Calculated properties

[a mean-field microkinetic model on rev-vdW-DF2 (worse than guessing on published processes)] thermal ALD of CuAl on Al/Cu-terminated η2-CuAl(001) (axes b < c < a) from Cu(P(CH3)3)(acac), then Al(CH3)3, then H2, doses: 10 Pa for 2 s then 100 Pa for 10 s then 100 Pa for 10 s, with 5 s purges, acac: acetylacetonate (remark: this model missed its lab check; growth from the precursor alone may be false; the model has no sink for the precursor's carbon, so any that stays limits growth; saturation is unsure, as dense layers rebuild the surface; no growth of CuAl, with solid Al2O3 favoured; that may be false, as this functional puts deposition too far uphill; not yet steady): net Al gain per ALD cycle at a substrate temperature of 300 °C = 0.031 atoms/nm², net Cu gain per ALD cycle at a substrate temperature of 300 °C = 0.019 atoms/nm²
[a mean-field microkinetic model on r²SCAN+rVV10//rev-vdW-DF2 (worse than guessing on published processes)] thermal ALD of RuAl on Al/Ru-terminated RuAl(110) from Ru(tmm)(CO)3, then AlH3(N(CH3)3), doses: 10 Pa for 2 s then 100 Pa for 10 s, with 5 s purges, tmm: trimethylenemethane (remark: this model missed its lab check; the model has no sink for the precursor's carbon, so any that stays limits growth; the slab's lower magnetic state isn't used; the cycles deposit an excess of the co-reactant's metal, off the film's composition, with solid C favoured; the co-reactant alone keeps depositing its own metal): net Al gain per ALD cycle at a substrate temperature of 400 °C = 1.1e+07 atoms/nm², net Ru gain per ALD cycle at a substrate temperature of 400 °C = 2.8 atoms/nm²